{"compound": "gas-phase protolysis MnCp2 + CH3CH2OH → Mn(CH3CH2O)Cp + CpH", "method": "r2SCAN-D4//ωB97X-D3(BJ)", "remark": "the same calculation in ωB97M-V missed its lab check on transition metals' reaction enthalpies; a ground state's spin is unsure", "Δ_rH(298 K) [kJ mol⁻¹]": 31.5}
{"compound": "gaseous TaMeCl3", "system": "name: trichloro(methyl)tantalum", "method": "G0W0@ωB97X-D3(BJ)//ωB97X-D3(BJ)", "remark": "not checked against measurements", "E_B of occupied level 7 (numbered from the HOMO, degenerate levels grouped) [eV]": 13.4, "E_B of occupied level 8 (numbered from the HOMO, degenerate levels grouped) [eV]": 14.3, "E_B of occupied level 9 (numbered from the HOMO, degenerate levels grouped) [eV]": 14.6, "E_B of occupied level 10 (numbered from the HOMO, degenerate levels grouped) [eV]": 22.3, "E_B of occupied level 11 (numbered from the HOMO, degenerate levels grouped) [eV]": 24.9}
{"compound": "bare anatase TiO2(101)", "system": "surface Ti atom (bonded to 5 O, and to S of the adsorbate; 0.8 Å below the adsorbate-free surface's top heavy atom) beside intact adsorbed MeSH, coverage 0.86 per nm²", "method": "r2SCAN+rVV10", "Ti-O bond length (min) [angstrom]": 1.83, "longest Ti–O bond length [angstrom]": 2.04, "distance from surface Ti to the bonded S atom of the adsorbate [angstrom]": 2.70}
{"compound": "the reaction Si3H8* → SiH3SiHSiH3* + H* on Si-terminated TaSi2(10-12) precovered with 7.9 CH3O per nm²", "system": "1.53 nm² cell", "method": "r2SCAN+rVV10//rev-vdW-DF2", "remark": "the same calculation in rev-vdW-DF2 missed its lab check on clean surfaces' barriers; the surface itself rearranges; the layer rearranges into a lower form than its reference; an adsorbed state may be short-lived; it may split as it lands; the layer has a lower arrangement that the search missed; counts from the reactant's rearranged layer; the top may be too high, as its layer is in a higher form than the reactant's; the search may have missed a lower arrangement of the layer; may include a further rebuilding of the surface; getting through the layer probably has a higher barrier; only an estimate, as no saddle converged; further bonds break past the saddle", "transition-state energy relative to the adsorbed reactant [eV]": 1.44}
{"compound": "protonolysis reaction SiHCl3(g) + CH3C(O)OH(g) → SiCl3OC(CH3)(O)(g) + H2(g)", "method": "transition-state theory with Eckart tunneling on PBE0-D3(BJ)//ωB97X-D3(BJ)", "remark": "the same calculation in ωB97M-V missed its lab check on rates", "log10 k at 100 °C (high-pressure limit, k in cm³ molecule⁻¹ s⁻¹)": -24.7, "log10 k at 200 °C (high-pressure limit, k in cm³ molecule⁻¹ s⁻¹)": -22.7, "log10 k at 300 °C (high-pressure limit, k in cm³ molecule⁻¹ s⁻¹)": -21.4, "log10 k at 400 °C (high-pressure limit, k in cm³ molecule⁻¹ s⁻¹)": -20.4}
{"compound": "amorphous In-Ga-Zn-O (In:Ga:Zn = 5:1:6)", "system": "Ga atom (bonded to 4 O; 2.47 Å from the defect) at an O vacancy holding two H (charge +2; as one H on metal and a hydroxyl; the missing O was bonded to 4 Zn; nearest metals Zn at 1.9 Å, Zn at 1.9 Å, Zn at 2.0 Å, Zn at 2.0 Å and Ga at 3.6 Å)", "method": "r2SCAN", "remark": "not checked against measurements; a learned potential made the glass; without the cell's charged background, about 0.2 eV higher per unit of positive charge; with the core hole its sign may differ", "initial-state Ga 1s core-level binding energy shift relative to the Ga average in the defect-free film [eV]": -0.05, "defect-induced initial-state shift in the Ga 1s binding energy of the same atom [eV]": 0.13}
{"compound": "bare Au(111)", "system": "ordered monolayer of the phosphonic acid C11H25O4P (R-PO(OH)2 → RPO3H* + ½ H2, R = 11-hydroxyundecyl), 4.58 molecules per nm², 1 per cell", "method": "optB88-vdW on rev-vdW-DF2 geometries", "remark": "not checked against measurements; noisy by about 0.05 eV; without the herringbone reconstruction", "φ (uncoated substrate) [eV]": 5.46}
{"compound": "GaN", "system": "As-on-N substitution complexed with interstitial Li, ground-state structure at each charge state q", "method": "r2SCAN", "remark": "the pair may not be bound; one charge would lose its carrier to a band; not checked against measurements", "(2+/+) CTL above the VBM [eV]": -0.22, "pressure coefficient of the (+2/+1) transition level relative to the valence band maximum [meV/GPa]": -3, "pressure coefficient of E_C − ε(+2/+1) [meV/GPa]": 39}
{"compound": "fluorinated wurtzite ZnO(10-10), with 11.9 F per nm²", "system": "ligand transfer F* + Ga(NMe2)3 → NMe2* + GaF(NMe2)2, which hands NMe2 to a top Zn atom (originally bonded to 4 F and 1 O), 1.34 nm² cell", "method": "RPBE//r2SCAN+rVV10", "remark": "not checked against measurements; the surface is metastable, as it has a lower form", "energy of adsorption before the reaction step (negative if bound) [eV]": 0.26, "reaction energy ΔE = E(separated products) − E(separated reactants) [eV]": -0.44}
{"compound": "Ta(110) with a terrace F density of 3.3 per nm²", "system": "etch step *TaF + *F → TaF2(g) (the Ta is an adatom, and takes F from the terrace), cell area 1.23 nm²", "method": "r2SCAN+rVV10", "remark": "not checked against measurements; the open-shell product is less sure", "overall reaction energy to the desorbed products [eV]": 4.90, "energy change on desorption of the gaseous product [eV]": 4.71, "energy to desorb the gaseous product from its lowest-energy adsorbed form found [eV]": 5.38}
{"compound": "As solute atom at a CSL interface of Cu(111) and Ru(0001)", "system": "area per solute 0.72 nm², surface cell ratio 13:12, relative rotation 16.1°, residual Ru strain -2.7% / -2.7%", "method": "r2SCAN", "remark": "not checked against measurements; an idealized interface, with no sites tried inside the Ru", "solute segregation energy to the lowest-energy site from a substitutional site in bulk Cu (negative if bound) [eV]": -0.42}
{"compound": "pristine CoSi2(111) terminated by a complete Si–Co–Si triple layer", "system": "reacted TiBr4 (split into Br3Ti (on Co and Si) and Br (on Co and Si)), coverage 0.91 × 10¹⁴ cm⁻²", "method": "r2SCAN on r2SCAN+rVV10 geometries", "remark": "other products may be lower", "work function after adsorption [eV]": 5.22}
{"compound": "amorphous ternary oxide containing indium and gallium in a mole ratio of 1 to 2", "system": "O atom (neighbours Ga at 1.83 Å (which has 4 O), In at 2.12 Å (5 O), In at 2.26 Å (6 O)), sample 5, generated by quenching, no defect introduced, smeared by 1 eV, energy axis anchored to the peak position measured for ZnO", "method": "LAK with a full core hole on r2SCAN geometries", "remark": "not checked against measurements; a learned potential made the glass", "height of the only peak in the O K-edge absorption cross-section [Mb]": 1.24}
{"compound": "reaction 2 Ni(Me-amd)2(g) + 11/2 [AlH(CH3)2]2(g) → Ni2Al3(s) + 2 Al(Me-amd)(CH3)2(g) + 6 Al(CH3)3(g) + 2 CH3NC(CH3)NCH2(g) + 13/2 H2(g)", "system": "Me-amd: N,N'-dimethylacetamidinate", "method": "rev-vdW-DF2", "remark": "this method missed its lab check, putting depositions too far uphill", "ΔE_elec of reaction [eV]": -1.68, "Gibbs reaction energy at 200 °C, all gases at 1 bar each [eV]": -8.33, "Gibbs reaction energy at 300 °C, all gases at 1 bar each [eV]": -9.56, "Gibbs reaction energy at 400 °C, all gases at 1 bar each [eV]": -10.80}
{"compound": "amorphous In-Zn oxide (In:Zn = 1:2)", "system": "O atom (neighbours Zn at 1.92 Å (which has 4 O), Zn at 1.96 Å (4 O), In at 2.05 Å (5 O), In at 2.40 Å (6 O)), defect-free, quenched sample 7, 1 eV broadening, energy scale calibrated to ZnO's measured peak", "method": "r2SCAN with half a core hole", "remark": "not checked against measurements; a learned potential made the glass", "cross section at the 1st of 3 maxima in the O K-edge NEXAFS spectrum [Mb]": 0.94, "σ_peak (O K-edge, 2nd of 3 peaks) [Mb]": 0.87, "O K-edge XAS peak height (absolute cross section, 3rd of 3 peaks) [Mb]": 0.64}
{"compound": "B on Si's site with added H near the interface of Si3N4 on Si(001)", "system": "3.8 Å into the Si from interface 1", "method": "HSE06", "remark": "one site in one model; not checked against measurements", "defect passivation energy with chemical potentials set by H2 molecules (Fermi energy at Si midgap, negative if exothermic) [eV]": -0.06}